Calculated properties

(0001) facet of a graphite crystal, one impact of a neutral 14 eV Ar atom, incidence angle 45° from the surface normal, impact parameters 1.26 and 0.43 Å to two top-layer C atoms, slab at 0 K, at peak force on the projectile
functional: RPBE on r2SCAN geometries
remark: not checked against measurements; one trajectory, not a mean
potential energy U, with U = 0 for the slab at rest and the projectile infinitely far away: 4.76 eV

the gas-phase reaction CH3C(O)OH + cyclo[NHSiH2NHSiH2] → CH3C(O)OSiH2NHSiH2NH2, second reactant: a molecular model of a silazane ring of two Si; surface modeled: silicon nitride
functional: transition-state theory with Eckart tunneling on PBE0-D3(BJ)//ωB97X-D3(BJ)
remark: not checked against measurements; a structure keeps a stray imaginary mode; overstated, as the saddle lies below the reactants
base-10 logarithm of the limiting high-pressure rate constant k∞ in cm³ molecule⁻¹ s⁻¹ at 100 °C: -10.7
base-10 logarithm of the limiting high-pressure rate constant k∞ in cm³ molecule⁻¹ s⁻¹ at 200 °C: -11.5
base-10 logarithm of the limiting high-pressure rate constant k∞ in cm³ molecule⁻¹ s⁻¹ at 300 °C: -12.1
base-10 logarithm of the limiting high-pressure rate constant k∞ in cm³ molecule⁻¹ s⁻¹ at 400 °C: -12.5

Si (elemental silicon), C(Si)-Zn(Si) complex, net spin moment: 1 μB for charge -1, 0 μB for charge -2
functional: HISS
remark: from an extrapolated curve; such barriers missed their lab check, and real ones can be far lower
classical barrier for hole capture at charge state -2 (configuration-coordinate diagram): 1.02 eV

Lu5Ir2 (C2/c, No. 15), r2SCAN-relaxed structure, b < c < a
functional: r2SCAN + spin-orbit coupling
constant-mean-free-path ρλ (harmonic mean over the three principal axes): 43.3 ×10⁻¹⁶ Ω m²

HfZrO4 (hafnium zirconate) (Pc, No. 7), W(Hf) defect, net spin moment: 1 μB for charge -3, 0 μB for charge -4
functional: r²SCAN
remark: a lower electronic state was found; one charge would lose its carrier to a band; such barriers missed their lab check, and real ones can be far lower
classical electron capture barrier at charge -3 from the configuration coordinate diagram: 0.33 eV
Marcus activation energy for electron capture by the defect in charge state -3: 0.27 eV

HCl* → Cl* + H* on Al/Ni-terminated NiAl(110)
functional: RPBE//rev-vdW-DF2
remark: not checked against measurements
energy of reaction with all species adsorbed separately: -0.75 eV

electron-induced dipolar dissociation of gaseous HSO2 into H⁻ and SO2⁺
functional: CCSD(T)//ωB97X-D3(BJ)
remark: not checked against measurements
thermodynamic threshold (T = 0 K): 12.27 eV

rutile germanium(IV) oxide (P42/mnm, No. 136), Zn(i) defect
functional: HSE
shortest Zn–O bond length, q = +2: 1.85 Å

OH⁻ attack on Si(OSiH3)3–H (molecular model of native silicon oxide) in water with rupture of the Si–H bond, plus 3 explicit H2O, etchant conc. 1 M, proceeding associatively
functional: PBE0-D3(BJ)/SMD//B3LYP-D4
remark: this method missed its lab check
Gibbs energy ΔG of the post-reactive complex relative to the reactants at infinite separation (25 °C): -98.5 kJ mol⁻¹

gas-phase dissociation RuMeCl2⁻ → RuMeCl + Cl⁻
functional: ωB97M-V//ωB97X-D3(BJ)
remark: not checked against measurements; a ground state's spin is unsure
reaction energy for dissociation at 0 K: 2.66 eV

[Al(SO4)(OH)(H2O)4]⁰(aq), octahedral, singlet, ligand bound by 1 sulfuryl O; ligand, in any protonation state: sulfate
functional: B3LYP-D4/C-PCM with no outer waters
bond distance d(O–H) for the H with the most positive atomic charge: 0.972 Å
ZPE: 349.4 kJ mol⁻¹
CN_Al: 6

gaseous WCpH2, name: (cyclopentadienyl)dihydridotungsten
functional: ωB97X-D3(BJ)
remark: a ground state's spin is unsure
shortest W–C bond length (central atom to ligand): 2.318 Å
largest W–C separation between centre and ligand: 2.364 Å
center–ligand internuclear distance R(W–H): 1.766 Å
smallest angle subtended at W by a Cp centroid and H: 131 degrees
largest Cp(centroid)–W–H angle: 132 degrees
θ_H-W-H: 97 degrees